crystal & symmetry & system & functional & vacuum work function [eV] \\
\hline
Ba$_{4}$Ag$_{2}$N & - & (010)-oriented film, about 12 Å thick (on the ordered crystal's own axes), with Sr for the outermost Ba & HISS & 2.43 \\
NiTi & P21/m & (100) surface, 11.3 Å film & PBEsol & 3.22 \\
hexagonal Fe$_{3}$As (10-10) & P6$_{3}$/mmc & 13.0 Å film & PBEsol+SOC & 4.61 \\
NbRu$_{3}$ & - & (0001)-oriented film, about 9 Å thick & r²SCAN & 4.50 \\